DFT results

- W (110), bare, NH3 adsorbed on a full inhibitor layer of acetylacetone (enol) (bound by Hacac → C5H7O2* + ½ H2; 2.7 per nm²), 10 Pa gas pressure, 1.48 nm² cell: transition-state theory on r2SCAN+rVV10 (remark: this method missed its lab check on layers' densities and losses) log10 of the equilibrium site occupancy (fraction of sites) by the intact molecule at 250 °C, neglecting reactions -9.0
- T-phase (P4mm) PbTiO<sub>3</sub> (001) layer between two grounded Pt (001) contacts, 17 cation planes thick, ending in PbO, fcc Pt strained to fit the film, abrupt single-domain model: PBEsol on r2SCAN+rVV10 geometries (remark: the same calculation in r2SCAN+rVV10 missed its lab check; includes any change in the interface's bonding) change in electron barrier height on polarisation reversal (pointing away from the electrode minus towards it) 0.37 eV
- 3R-MoS<sub>2</sub>, Ru in an interstitial position (Ru<sub>i</sub>): HSE06 (remark: a lower state may be missing; a charge may not be stable; this method missed its lab check) minimum stable charge state -2 e
- a-SiO<sub>2</sub>, one N2 molecule: r2SCAN+rVV10 (remark: a learned potential made the glass) permeation energy barrier ΔE<sub>perm</sub> (top of the easiest pathway through the glass, with the free gas as zero), median value for 5 cells 0.79 eV, zero-point-corrected permeation barrier (maximum along the most favorable pathway through the glass, referenced to the isolated gas-phase species, median of 5 simulation cells) 0.84 eV, diffusion energy barrier ΔE<sub>diff</sub> (top of the easiest pathway through the glass, with the lowest-energy site as zero), median value for 5 cells 1.07 eV, ZPVE-corrected diffusion energy barrier (top of the easiest percolation path through the glass, lowest-energy site taken as zero, median over 5 cells) 1.10 eV
- CH<sub>3</sub>CCH<sub>2</sub> adsorbate on the Ni/Si-terminated NiSi(111) facet: r2SCAN+rVV10//rev-vdW-DF2 (remark: the same calculation in rev-vdW-DF2 missed its lab check) E<sub>form</sub> using CH<sub>4</sub> gas and H<sub>2</sub> gas as references 1.45 eV
- adsorbed SiFI₃ on Si-terminated C54-TiSi₂(111): rev-vdW-DF2 (remark: this method missed its lab check on binding energies) harmonic Gibbs free energy of adsorption at 10 Pa and 200 °C 0.68 eV, harmonic Gibbs free energy of adsorption at 10 Pa and 300 °C 0.95 eV, harmonic Gibbs free energy of adsorption at 10 Pa and 400 °C 1.21 eV
- cerium-doped Pca2_1 ZrO<sub>2</sub> (6.25% of cation sites) with the dopants filling neighbouring cation planes perpendicular to the polar c axis successively, variable-cell relaxation to zero stress, Zr<sub>30</sub>Ce<sub>2</sub>O<sub>64</sub> supercell: r2SCAN unit-cell parameter a 5.305 Å, b-axis lattice constant 5.100 Å, c lattice parameter 5.124 Å
- amorphous mixed oxide of indium, gallium and zinc in the atomic proportions 1:1:4, Zn atom (neighbours O at 1.90, 1.96 and 1.96 Å; H at 1.71 Å; nearest metal Zn at 2.69 Å; 1.71 Å from the defect) at interstitial H (charge 0; as H on metal; nearest metals Zn at 1.7 Å, In at 2.0 Å, Zn at 2.7 Å, In at 2.8 Å and Zn at 3.2 Å): LAK on r2SCAN geometries (remark: a learned potential made the glass; the structure isn't a minimum in HSE06; the isotropic part lacks core polarization; this form is never the stable one in HSE06) isotropic value of the ⁶⁷Zn hyperfine A tensor -42.7 MHz, ⁶⁷Zn hyperfine tensor eigenvalue closest to zero -35.2 MHz, principal ⁶⁷Zn HFCC (middle in magnitude) -37.4 MHz, ⁶⁷Zn hyperfine coupling A<sub>zz</sub> (largest-magnitude principal value) -55.5 MHz
- dangling bond on an N atom bonded to three Ga, near SiO<sub>2</sub>/polar-GaN interfaces, 1.0 Å into the GaN from interface 2, the N face, (000-1), of GaN against SiO2, total charge 0, reaction: among the atoms of N-H + H′2, a step that breaks H-H and forms N-H and Si-H: HSE06 (remark: one path at one site in one model; a more direct path may be much lower; not checked against measurements) forward activation energy 0.84 eV, reverse barrier 0.83 eV
- fcc Cu(111) / bcc Mo(110) junction, energetically preferred of 3 small samples, layers given bottom to top with 10 and 8 surface cells, strained no more than 0.9%, upper close-packed rows at 6° to the lower, approx. 25% of atoms randomly exchanged between the two atomic layers at the interface: r2SCAN + Landauer transport (remark: this method missed its lab check on sharp joins of pure metals; the mixing is imposed, and needn't be stable) specific resistance 1.05 fΩ m², average probability that an electron coming from the lower Cu is reflected 53.3 %, R̄ (incident from top Mo) 55.4 %, ballistic Landauer conductance per unit area 0.5189 ×10¹⁵ S/m²
- Mo (110), bare, reaction Mo(CO)6 → Mo(CO)5* + CO* at a full inhibitor layer of methanethiol (bound by MeSH → CH3S* + ½ H2; 7.8 per nm²), 10 Pa gas pressure, 1.54 nm² cell: transition-state theory on rev-vdW-DF2//r2SCAN+rVV10 (remark: not checked against measurements; from a constrained structure, not a true saddle; with estimated vibrations) Arrhenius activation energy E<sub>a</sub> with the adsorbed state as initial state, T = 250 °C 1.05 eV, base-10 logarithm of the unimolecular rate constant from the adsorbed state in s⁻¹ at 250 °C -1.2, base-10 logarithm of the reverse rate coefficient in s⁻¹ at 250 °C 9.8, log10 of the forward rate per site in s⁻¹ at 250 °C, ignoring the reverse reaction -10.9
- elementary step WO<sub>2</sub>F* + * → WOF* + O* on tetragonal WSi<sub>2</sub>(112) with Si termination: rev-vdW-DF2 (remark: the saddle has no imaginary mode on a rigid slab; the surface itself rearranges; the barrier may be too low, as DFT didn't follow the whole path) d<sub>TS</sub>(W-O), breaking bond 3.39 Å, net QTAIM charge on the adsorbate in the transition state -2.20 e, zero-point energy correction to the forward activation energy -0.02 eV
- gas-phase dissociative ionization e⁻ + FeCpH(CO) → FeCp(CO)⁺ + H + 2 e⁻: r2SCAN-D4//ωB97X-D3(BJ) (remark: not checked against measurements; a ground state's spin is unsure) thermochemical threshold at 0 K 9.80 eV
- non-crystalline Ga-Zn oxide of metal composition Ga:Zn = 2:1, O vacancy (charge +1; the missing O was bonded to 3 Ga; nearest metals Ga at 1.6 Å, Ga at 1.8 Å, Ga at 1.9 Å, Ga at 3.3 Å and Zn at 3.5 Å): HSE06 (remark: not checked against measurements; a learned potential made the glass; it may ionize in a larger cell) E<sub>q</sub> − ½(E_(q−1) + E_(q+1)) (> 0: charge state q never stable) 0.72 eV
- Si-Si bond scission (Si cluster model: Si(SiH<sub>3</sub>)(OH)<sub>2</sub>-SiH<sub>3</sub>, etchant: aqueous HO<sub>2</sub>⁻, O-O bond unbroken), microsolvated by 3 extra waters, 1 mol/L etchant, associative route: LC-ωPBE-D3(BJ)/SMD//B3LYP-D4 (remark: this method missed its lab check; the change with temperature is unreliable) log10 of the Eyring rate constant per bond (s⁻¹) at 80 °C and 1 M etchant 5.9
- gas-phase reaction Sc(acac)3 → Sc(acac)2 + acac, acac: acetylacetonato: r2SCAN-D4//PBE0-D3(BJ) (remark: not checked against measurements; the functionals disagree widely) bond-breaking enthalpy at 298 K 422.4 kJ/mol
- tetragonal CuAl<sub>2</sub> [No. 140], freestanding (110) thin film (t = 1.84 nm), 17 atomic planes, both surfaces truncated at the Al plane 1.35 Å above the next Al plane, ordered array of 4.9 H adatoms per nm² on the upper surface, current in the [001] direction at 300 K, site-projected within atomic spheres: r2SCAN fraction of the ballistic conductance carried by the adsorbed H atoms 0.3 %, fraction of the ballistic conductance carried by layer 1 from the top (Al) 3.9 %, fraction of the ballistic conductance carried by layer 2 from the top (Al) 2.3 %, fraction of the ballistic conductance carried by layer 3 from the top (Cu) 12.0 %, fraction of the ballistic conductance carried by layer 4 from the top (Al) 2.3 %, fraction of the ballistic conductance carried by layer 5 from the top (Al) 5.4 %
- H-terminated Si(001)-(2×1) with one Ga atom in the nearest equivalent surface site not bonded to the reaction site, reaction H* + H* → H2(g) (recombinative desorption) at the two atoms of one dimer (Si-H and Si-H), bare Ga (no H), cell area 2.36 nm²: RPBE//r2SCAN+rVV10 (remark: r2SCAN+rVV10 missed its lab check on barriers) activation energy barrier (E<sub>a</sub>) 2.52 eV, E<sub>b</sub>,rev referenced to the adsorbed products 0.72 eV
- B1 NbC, (111)-oriented single crystal, current in the (111) plane at 90° to [10-1], completely diffuse boundary scattering at the surfaces: r2SCAN + a Boltzmann size-effect model (remark: not checked against measurements; its bulk resistivity comes from a calculation that missed its lab check) line resistivity at 295 K (5 nm CD, aspect ratio 1) 38.9 μΩ-cm, line resistivity at 295 K (10 nm CD, aspect ratio 1) 31.2 μΩ-cm, line resistivity at 295 K (20 nm CD, aspect ratio 1) 27.7 μΩ-cm
- amorphous WO<sub>3</sub> with 4.1 OH/nm² (model of the native oxide on W), reaction O-H* + Ru(tmm)(CO)3 → O-Ru(CO)3(tmm·H)* (Ru(tmm)(CO)3 = tricarbonyl(trimethylenemethane)ruthenium) at a full inhibitor layer of acetic acid (bound by AcOH + OH* → C2H3O2* + H2O; 3.4 per nm²), less one molecule per cell,, surface cell area 1.46 nm²: r2SCAN+rVV10 (remark: not checked against measurements; from a constrained structure, not a true saddle; one patch of a glass that a learned potential made) transition-state level, with the zero of energy at the separated reactants 0.21 eV, transition-state energy relative to the adsorbed state 1.00 eV, transition-state energy difference between the inhibited and uninhibited surfaces (inhibited − uninhibited, each at its best site) -0.01 eV
- gas-phase ion-pair formation e⁻ + WF5(SMe) → WF5⁻ + SMe⁺ + e⁻: ωB97M-V//ωB97X-D3(BJ) (remark: not checked against measurements) thermochemical threshold at 0 K 8.98 eV
- the reaction CH3CH* → CH3C* + H* on N/Ti-terminated TiN(100): r2SCAN+rVV10//rev-vdW-DF2 (remark: not checked against measurements) reaction energy relative to isolated adsorbed species, without coadsorbate interactions 0.69 eV
- polar orthorhombic (Pca21) ZrO2 with Ta on 12.5% of the cation sites and compensating vacancies on 3.12% of the cation sites, stress-free, one quasi-random Zr27Ta4O64 cell: HSE06 (remark: not checked against measurements) unit-cell parameter a 5.256 Å, b-axis lattice constant 5.032 Å, c lattice parameter 5.068 Å
- gas-phase reaction MoCpMe(CO)3 → MoMe(CO)3 + Cp: a collision-limit estimate on ωB97M-V//PBE0-D3(BJ) (remark: not checked against measurements) upper bound on log10(k∞/s⁻¹) at 200 °C -24.8, upper bound on log10(k∞/s⁻¹) at 300 °C -16.7, upper bound on log10(k∞/s⁻¹) at 400 °C -11.1